DFT results

Compound	Theory	Remark	Result
amorphous Zr60Y40 oxide	r2SCAN	a learned potential made the glass	DC dielectric constant 21.2
amorphous Ge–Te (18 at.% Ge and 82 at.% Te)	r2SCAN+D3	a learned potential made the glass	computed E_g excluding tail states 0.89 eV
amorphous In–Ge–Te–Se (20 at.% In, 17 at.% Ge, 6 at.% Te and 57 at.% Se)	r2SCAN	a learned potential made the glass	DC dielectric constant 14.8
amorphous Ge–Sb–Se (23 at.% Ge, 39 at.% Sb and 38 at.% Se)	r2SCAN+rVV10	a learned potential made the glass	mass density ρ_m 5.337 g cm⁻³; Young's modulus 29.9 GPa; average coordination number 2.90; average bond length 2.634 Å; E_form -0.0542 eV atom⁻¹
amorphous C56Si38N6 at 2.334 g/cm³	r2SCAN with HSE06's shift	a learned potential made the glass; this method failed a lab check: refractive index	n(633 nm) 2.787
amorphous Si47Hf32Y21 oxide	r2SCAN	a learned potential made the glass	DC dielectric constant 10.9
amorphous Ge–Te–S (19 at.% Ge, 17 at.% Te and 64 at.% S)	r2SCAN	a learned potential made the glass	DC dielectric constant 8.39
amorphous zirconium titanium oxide (Zr0.66Ti0.34O2)	r2SCAN	a learned potential made the glass	DC dielectric constant 24.8